Compound, Case, Functional, Remark, Arrhenius activation energy of molecular desorption at 400 °C [eV], log10 of the prefactor of molecular desorption in s⁻¹ at 400 °C, log10 of the first-order rate constant for molecular desorption in s⁻¹ at 250 °C, log10 of the first-order rate constant for molecular desorption in s⁻¹ at 400 °C, log10 of the first-order rate constant for molecular desorption in s⁻¹ at 550 °C
amorphous SiO2 surface with an OH density of 4.1 nm⁻², "MoO2Cl2 adsorbed on a full inhibitor layer of CF3COOH (bound by CF3COOH + OH* → C2O2F3* + H2O; 3.4 per nm²), less one molecule per cell,, 1.45 nm² cell", transition-state theory on r²SCAN+rVV10, not checked against measurements; one patch of a glass that a learned potential made; the slab has a lower form; with estimated vibrations, 0.59, 16.4, 10.7, 12.0, 12.8